First-principles data

## antiperovskite Li3OI
r²SCAN results
average electron effective mass: 0.34 m_0

## Mg2CdHgZn2Te6 (P2, #3), -1.2% biaxial strain in the (001) plane
PET-OMat-S (machine-learned potential) results
atomic volume: 29.4 Å^3/atom

## SiO2 (silica) (P21, #4), at 16 GPa
HSE06+BSE results
binding energy of the lowest Q = 0 exciton: 0.913 eV
refractive index at 589 nm including excitonic effects: 1.683
measured: SiO2 (tridymite) at ambient pressure: refractive index 1.47 (average); SiO2 (α-quartz, P3121) at ambient pressure: exciton binding energy 0.6 eV (single crystal, approximate, absorption edge minus first exciton peak)

## SnBrI3 (P21, #4), at 4 GPa
HSE06+D3(BJ) results
remark: doubtful
calculated smallest direct gap: 2.127 eV

## SrNi2Al3 (P6/mmm, #191)
PBEsol results
ΔE_f: -0.40 eV atom⁻¹

## Rh2Cu3Al3 (P-62m, #189)
SevenNet-l3i5 (machine-learned potential) results
c44: 51.51 GPa
ν (Hill average): 0.373
longitudinal sound velocity v_l (polycrystalline): 5.112 km/s
transverse sound velocity v_t of the polycrystalline aggregate: 2.298 km/s
θ_D from elastic constants: 319.6 K

## NiPtF6 (R-3, #148)
PBEsol+SOC results
magnetization M: 0.25 μ_B/atom
measured: saturation moment per atom 0.136 μB (LiSbF6 type, 4.2 K, magnetization vs 1/H)

## RbPN2 (I4/mcm)
PET-OMat-S+D3(BJ) (machine-learned potential) results
ΔE_f: 0.00 eV atom⁻¹